Crystal & Symmetry & Case & Functional & Single-grain lattice thermal conductivity κl (a axis, 100 nm grain) [W m-1 K-1] & Single-grain lattice thermal conductivity κl (b axis, 100 nm grain) [W m-1 K-1] & Intragranular κ_lat along the c axis (grain size 100 nm) [W m-1 K-1] \\
\hline
ZnNaAs & P4/nmm & at a temperature of 300 K & r2SCAN meta-GGA & 2.6 & 2.6 & 1.3 \\